Calculated properties

Calculations on CeTi2B2 (No. 139) with PBEsol yield a volume of 14 Å³/atom.
With r²SCAN, we obtain for Ca2CoTeO6 (P21/c) (spins ferromagnetic) a volume of 12 Å³/atom.
With PBEsol, we obtain for K2VFCl4 (No. 123) a volume of 25 Å³/atom.
With MACE-MPA-0 (machine-learned potential), we obtain for Pt12Ag3Sn (No. 123) a volume of 16 Å³/atom.